Simulation summary

formula, space group, theory, volume [Å³ per atom]
AlBAsSb, Pmm2, r2SCAN, 20.8
ZrTa2Mo6, P-31m, LAK, 17.5